When a surface O atom (bonded to 2 Hf, and to B of the adsorbate; 0.1 Å below the adsorbate-free surface's top heavy atom) beside intact adsorbed BCl3 on fluorinated monoclinic HfO2(001), with 7.6 bridging F per nm² (coverage 0.95 per nm²) is calculated with r2SCAN on r2SCAN+rVV10 geometries (remark: one of several forms of this termination; the surface is metastable, as it has a lower form; partly dissociated, with a bond stretched by over 18%), the ground-state partial charge on O from Bader analysis is -1.44 e and the Bader charge on core-ionised O, counting the hole's positive charge is -0.87 e.